| crystal | space group | system | functional | remark | result |
|---|---|---|---|---|---|
| isolated Be⁰–Zn⁰ atom pair | - | b = 0 trajectory on the lowest electronic state found, as a function of relative translational energy | scalar-relativistic r2SCAN | not checked against measurements | minimum approach distance at an energy of 1000 eV 0.2983 angstrom; minimum approach distance at an energy of 3000 eV 0.1813 angstrom |
| a-Si3N4 with an areal density of 4.3 per nm² for NH2 and 4.3 per nm² for NH | - | reaction N-[C4H8O]* + Hf(OtBu)4 → N-Hf(OtBu)3* + [C4H8O]OtBu* (Hf(OtBu)4 = tetrakis(tert-butoxo)hafnium) at a full inhibitor layer of butanal (bound by butanal → C4H8O*; 0.9 per nm²), 1.16 nm² supercell, gas pressure 10 Pa | transition-state theory on r2SCAN+rVV10 | not checked against measurements; a higher saddle may lie on the way; an unconfirmed saddle; crowded by its periodic images; its edge-sharing tetrahedra may be unusually reactive; one patch of a glass that a learned potential made; the slab has a lower form; with estimated vibrations | log10 of the prefactor of the reaction from the adsorbed state in s⁻¹ at 250 °C 9.9; log10 of the rate constant from the adsorbed state in s⁻¹ at 250 °C -15.2 |
| gaseous ZrCl2(OiPr) | - | name: dichloro(isopropoxo)zirconium | ωB97M-V//ωB97X-D3(BJ) | - | Zr 4d weight in the hole orbital created by vertical ionization 68 %; Zr 5s weight in the hole orbital created by vertical ionization 26 %; portion of the vertically ionised orbital falling outside the shells occupied in the free atoms 4 %; hole-orbital RMS radius (vertical ionisation) 1.6 angstrom |
| initially bare Si(100), with buckled dimers (p(2×2)), after adsorbing 3.4 F per nm² | - | removal of one surface atom as SiF4(g), 1.18 nm² cell | HSE06//r2SCAN+rVV10 | not checked against measurements; an upper bound | ΔE_rem (minimum over sites found, any ligands supplied by the surface) 4.26 eV |
| C2H4/Rh(211) | - | - | rev-vdW-DF2 | this method missed its lab check | adsorption energy E_ads (negative = bound) -1.63 eV; formation energy relative to CH4(g) and H2(g) 0.73 eV |
| interstitial H in amorphous In-Zn oxide (In:Zn = 1:5) | - | charge -1, as a hydroxyl whose O is bonded to Zn at 1.96 Å, Zn at 1.97 Å, with the next O 2.44 Å from H | r2SCAN | a learned potential made the glass; this method's wavenumbers just missed their lab check | ω(O-H), harmonic stretch 3704 1/cm; O-H bond length 0.967 angstrom; Bader charge on H 0.55 e |
| [Si(C2O4)2(OH)2]²⁻ anion in water | - | octahedral, singlet, ligand bound by 4 carboxyl O; ligand, in any protonation state: oxalate | B3LYP-D4/C-PCM with no outer waters | - | maximum harmonic vibrational wavenumber 3835 1/cm |
| gaseous RhI4 | - | name: rhodium tetraiodide | r2SCAN-D4//ωB97X-D3(BJ) | not checked against measurements; a ground state's spin is unsure; probably a little low, as the bonds to iodine come out too short | anion vertical detachment energy 3.74 eV |
| +2 charge state of the peroxide created when holes self-trap in amorphous 1:1:2 In-Ga-Zn oxide | - | on atoms within a few Å of an O site at the top of the valence band, originally bonded to Zn at 1.93 Å, In at 2.13 Å, Zn at 2.15 Å, In at 2.45 Å | HSE06 (relaxed in HSE06) | a learned potential made the glass; not checked against measurements, and a related check on crystals missed; one site in one model; includes a lasting rearrangement of the glass | defect correlation energy U_eff -0.45 eV |
| Al2Li3 | No. 166 | r2SCAN-optimized geometry | PBEsol + Boltzmann transport with a constant mean free path | not checked against measurements | transverse orbital magnetoresistance Δρ/ρ at Bλ = 100 T nm (averaged over three axes) 0.93 %; transverse orbital magnetoresistance Δρ/ρ at Bλ = 1000 T nm (averaged over three axes) 19 %; orbital contribution to the longitudinal magnetoresistance at Bλ = 100 T nm, averaged over x, y and z 0.38 %; orbital contribution to the longitudinal magnetoresistance at Bλ = 1000 T nm, averaged over x, y and z 13 % |
| W solute at the (10-13)[1-210] symmetrical tilt grain boundary in hcp Ru | - | solute coverage of one atom per 0.67 nm² | RPBE | the same calculation in r2SCAN missed its lab check | min E_seg vs. substitutional solute in bulk Ru (E_seg < 0: segregation favored) -0.25 eV |
| gas-phase reaction GeCl3(NEt2) → GeHCl3 + EtN=CHMe | - | - | transition-state theory on CCSD(T)//PBE0-D3(BJ) | not checked against measurements | common logarithm of the unimolecular rate coefficient in the high-pressure limit (s⁻¹), 200 °C -18.3; common logarithm of the unimolecular rate coefficient in the high-pressure limit (s⁻¹), 300 °C -12.8; common logarithm of the unimolecular rate coefficient in the high-pressure limit (s⁻¹), 400 °C -8.9 |